Computed values

wurtzite AlN (space group P63mc), Si incorporated on the Al sublattice (Si_Al), q = +1, w/o free-carrier scattering, directional avg. by r²SCAN + T-matrix and Boltzmann transport (remark: this method missed its lab check on dopants that give free carriers; the defect's scattering is probably a little low) => lattice thermal conductivity at 300 K (1e17 defects/cm³) 344 W/(m K), lattice thermal conductivity at 300 K (1e18 defects/cm³) 344 W/(m K), lattice thermal conductivity at 300 K (1e19 defects/cm³) 340 W/(m K), lattice thermal conductivity at 300 K (1e20 defects/cm³) 308 W/(m K), lattice thermal conductivity at 300 K (1e21 defects/cm³) 197 W/(m K)
3C-SiC (space group F-43m), interstitial Ta, charge +3, no free-carrier scattering by HSE06 (partly with r²SCAN force constants) + T-matrix and Boltzmann transport (remark: the same calculation in r2SCAN missed its lab check on dopants that give free carriers; the defect's scattering is probably a little low; may not be converged in the phonon mesh; rough, as it's largely extrapolated to long waves; from a small supercell, whose images affect the defect strongly; rough, as a distortion around the defect is nearly unstable) => lattice thermal conductivity at 300 K (1e21 defects/cm³) 30.1 W/(m K)
β-Ga2O3, Mg incorporated on the Ga sublattice (Mg_Ga), octahedral Ga site, -1 charge state, phonon-carrier scattering neglected, defect concentration 1×10²⁰ cm⁻³, lattice parameters b < c < a by r²SCAN + T-matrix and Boltzmann transport (remark: this method missed its lab check on dopants that give free carriers; the defect's scattering is probably a little low) => lattice thermal conductivity at 300 K (along a) 13.8 W/(m K), lattice thermal conductivity at 300 K (along b) 22.1 W/(m K), lattice thermal conductivity at 300 K (perpendicular to a and b) 17.8 W/(m K)
alpha-Al2O3 (space group R-3c), Cd on Al's site, charge -1, no free-carrier scattering, 1e20 defects/cm³, averaged over directions by PBEsol (partly with r²SCAN force constants) + T-matrix and Boltzmann transport (remark: the same calculation in r2SCAN missed its lab check on dopants that give free carriers; the defect's scattering is probably a little low; may not be converged in the phonon mesh) => lattice thermal conductivity at 300 K (free paths limited by boundaries to 20 nm) 10.5 W/(m K), lattice thermal conductivity at 300 K (free paths limited by boundaries to 100 nm) 15.8 W/(m K), lattice thermal conductivity at 300 K (free paths limited by boundaries to 1000 nm) 21.9 W/(m K)
zinc indium gallium oxide ZnInGaO4 (space group R3m), Sn incorporated on the In sublattice (Sn_In), ordered structure, charge state +1, phonon-carrier scattering neglected, defect concentration 1×10²⁰ cm⁻³, directionally averaged by HSE06 (partly with r²SCAN force constants) + T-matrix and Boltzmann transport (remark: the same calculation in r2SCAN missed its lab check on dopants that give free carriers; the defect's scattering is probably a little low; the real, disordered material conducts heat much less well) => lattice thermal conductivity at 300 K (with only the defect's force-constant change) 24.7 W/(m K)
zinc-blende GaAs (space group F-43m), Sn on Ga's site, charge +1, no free-carrier scattering by r²SCAN + T-matrix and Boltzmann transport (remark: this method missed its lab check on dopants that give free carriers; the defect's scattering is probably a little low) => lattice thermal conductivity at 300 K (1e17 defects/cm³) 42.6 W/(m K), lattice thermal conductivity at 300 K (1e18 defects/cm³) 42.5 W/(m K), lattice thermal conductivity at 300 K (1e19 defects/cm³) 41.5 W/(m K), lattice thermal conductivity at 300 K (1e20 defects/cm³) 34.7 W/(m K), lattice thermal conductivity at 300 K (1e21 defects/cm³) 19.1 W/(m K)
zinc-blende GeSi (space group F-43m), Ru on Ge's site, ordered model, neutral, 1e20 defects/cm³ by PBEsol (partly with r²SCAN force constants) + T-matrix and Boltzmann transport (remark: the same calculation in r2SCAN missed its lab check; from a small supercell, whose images affect the defect strongly; the real, disordered material conducts heat much less well) => lattice thermal conductivity at 300 K (with only the defect's mass change) 90.0 W/(m K), lattice thermal conductivity at 300 K (with only the defect's force-constant change) 77.2 W/(m K)
bixbyite In2O3 (space group Ia-3), La on In's site, C2-symmetric In site, neutral, 1e20 defects/cm³ by HSE06 (partly with r²SCAN force constants) + T-matrix and Boltzmann transport (remark: the same calculation in r2SCAN missed its lab check) => lattice thermal conductivity at 300 K (with only the defect's mass change) 12.7 W/(m K), lattice thermal conductivity at 300 K (with only the defect's force-constant change) 11.8 W/(m K)
wurtzite GaN (space group P63mc), S on N's site, charge +1, no free-carrier scattering, 1e20 defects/cm³, averaged over directions by HSE06 (partly with r²SCAN force constants) + T-matrix and Boltzmann transport (remark: the same calculation in r2SCAN missed its lab check on dopants that give free carriers; the defect's scattering is probably a little low) => lattice thermal conductivity at 300 K (with only the defect's force-constant change) 168 W/(m K)
magnesium oxide MgO (space group Fm-3m), Mn incorporated on the Mg sublattice (Mn_Mg), +2 charge state with 3 unpaired e⁻, excluding scattering by free carriers by r²SCAN + T-matrix and Boltzmann transport (remark: this method missed its lab check on dopants that give free carriers; the defect's scattering is probably a little low; leaves out scattering by the defect's spin or reorientation) => lattice thermal conductivity at 300 K (1e17 defects/cm³) 53.8 W/(m K), lattice thermal conductivity at 300 K (1e18 defects/cm³) 53.6 W/(m K), lattice thermal conductivity at 300 K (1e19 defects/cm³) 52.5 W/(m K), lattice thermal conductivity at 300 K (1e20 defects/cm³) 44.5 W/(m K), lattice thermal conductivity at 300 K (1e21 defects/cm³) 26.0 W/(m K)
diamond (C), substitutional Ti (Ti_C), neutral, defect concentration 1 × 10²⁰ cm⁻³ by r²SCAN + T-matrix and Boltzmann transport (remark: this method missed its lab check) => lattice thermal conductivity at 300 K (with only the defect's mass change) 729 W/(m K), lattice thermal conductivity at 300 K (with only the defect's force-constant change) 795 W/(m K)